Calculations on neutral Ge on the Sn site (site 2 of 2) in ordered Sn0.75Ge0.25O2 in Immm (24-atom cell) with DFT-LDA yield a calculated widest gap near the Fermi level of 0.741 eV and a calculated gap between filled and empty levels of 0.741 eV. With DFT (r2SCAN), we obtain for neutral Si on the Ge site (site 1 of 3) in ordered Ge0.75Si0.25 in R-3m (72-atom cell) a calculated widest gap near the Fermi level of 0.537 eV and a calculated gap between filled and empty levels of 0.537 eV.